crystal, space group, case, method, remark, result, experimental value
B20 PtGa (001) surface, -, 9.9 Å film, DFT (PBE), -, work function 4.60 eV, -
wurtzite zinc oxide (10-10) surface, -, 11.2 Å film, HSE06@PBE, -, calculated band gap 2.57 eV, bulk ZnO (P63mc): band gap 3.35 eV (300 K)
Fe5PtNi4, P4/mmm, "(110) surface, 3.6 Å film", DFT (PBEsol), -, mean distance to the nearest neighbour 2.402 Å; distance between the film's outermost nuclei 1.947 Å; shortest distance between two atoms 2.377 Å, -
WMo3, R-3m, "(0001) surface, 4.5 Å film", DFT (PBE), doubtful, density of states within about 0.2 eV of the Fermi level 0.681 states/eV per atom, -
NbP, I41md, "(110) surface, 4.7 Å film", DFT (PBE), -, work function 4.67 eV, -
Fe2Ni (10-10) surface, P-3m1, 14.0 Å film, PET-OMat-S (machine-learned potential), -, surface energy 2.24 J/m2, -
Mg2AsI, R3m, "(11-20) surface, 11.2 Å film", HSE06@PBE, -, calculated band gap 1.93 eV, -
ThAl3, P63/mmc, "neutral Al vacancy, 24-atom cell", DFT (PBEsol), -, density of states within about 0.4 eV of the Fermi level 0.488 states/eV per atom, -
LiAgTa2O6, R3, "neutral Ag vacancy, 40-atom cell", DFT-LDA, -, net spin moment of the cell 1 μB; largest spin moment on one atom 0.146 μB, -
LaCu2Sn2 (100) surface, P4/nmm, 9.0 Å film, DFT (r2SCAN), doubtful: it includes the strain energy of another functional's geometry, surface energy 1.03 J/m2, -
TiAl2 (100) surface, Cmmm, 7.9 Å film, DFT (PBE), -, surface energy 1.74 J/m2, -
FeNiB2, Pmn2_1, -, DFT (r2SCAN), doubtful, density of states within about 0.2 eV of the Fermi level 0.260 states/eV per atom, -
CsKBr2, -, "film, in (11-20) orientation,, about 7 Å thick", DFT (PBEsol), -, electron affinity 1.56 eV, -
Be4TiV, F-43m, -, DFT (PBEsol), -, bulk modulus 141 GPa, -
Sn2Pb3Si3, P3m1, -, PET-OMat-S (machine-learned potential), -, volume 32.0 Å³/atom, -
TiIrO4, Cmmm, "Rh-on-Ir substitution, 1 in 4", DFT (PBEsol), -, density of states within about 0.4 eV of the Fermi level 0.362 states/eV per atom, -